Crystal  Symmetry  Case  Method  Remark  Result
tetragonal Be<sub>2</sub>O(CN<sub>2</sub>)  No. 115  -  DFT-r2SCAN  -  incompressibility 161 GPa
orthorhombic Ti<sub>5</sub>Ge<sub>4</sub> (titanium germanide)  No. 62  -  PBEsol+DMFT at 600 K with a fixed double counting  -  relative DMFT spectral weight of the magnetic ions at the poorer gap edge (taken as 0 for no gap or a gap set by a wide band) 0.00 %
monoclinic SnGeS<sub>3</sub>  No. 11  -  rev-vdW-DF2  -  calculated electronic band gap of an unsupported layer 1.60 eV
hohmannite (Fe<sub>2</sub>O(SO<sub>4</sub>)<sub>2</sub>·8H<sub>2</sub>O)  No. 2  -  r²SCAN+U+rVV10  -  maximum on-site magnetic moment 3.96 μB; volume magnetization μ<sub>0M</sub> 0.00 T; magnetic energy difference ΔE = E<sub>other</sub> − E<sub>FM</sub> (lowest-energy other order) -123 meV per magnetic atom
Ru3S5F2  P21/c  -  r²SCAN+rVV10  the magnetic order is undecided  maximum on-site magnetic moment 0.68 μB; abs(P(E<sub>F</sub>)) 16 %
orthorhombic InWO<sub>3</sub> (indium tungsten oxide)  No. 26  -  DFT-r2SCAN  -  volume per atom 16 A^3/atom
orthorhombic Y<sub>3</sub>B (yttrium boride)  No. 51  -  DFT-r2SCAN  -  calculated density 4.45 g/cc; energy above the convex hull of competing phases 24 meV per atom; atomization energy per atom 4.85 eV per atom; D(E<sub>F</sub>) 0.68 per eV per atom
monoclinic ZrTi<sub>3</sub>CrMn<sub>3</sub>Fe<sub>4</sub>  No. 6  (102) surface  DFT-r2SCAN  -  surface formation energy 2.3 J/m2